vacancy-compensated Be-doped Pca2₁ Hf0.5Zr0.5O2, Be on 3.12% of cation sites and vacancies on 1.56% of O sites, film orientation (111), biaxial strain -2%, one Zr16Hf15BeO63 SQS, switching path: uniform, via Pbcm, oxygen through the cation planes by r²SCAN+rVV10 (remark: this method missed its lab check; real films switch at far lower fields) => intrinsic coercive field from the path's steepest slope (forward) 14.3 MV/cm, intrinsic coercive field from the path's steepest slope (backward) 15.7 MV/cm
wurtzite ZnO with Li on 8.33% of the cation sites and B on 8.33% of the cation sites, stress-free, one quasi-random Zn40Li4B4O48 cell, uniform polarization reversal through the layered hexagonal structure by LDA (remark: the same calculation in r2SCAN+rVV10 missed its lab check; real films switch at far lower fields) => intrinsic coercive field from the path's steepest slope (forward) 18.2 MV/cm, intrinsic coercive field from the path's steepest slope (backward) 24.3 MV/cm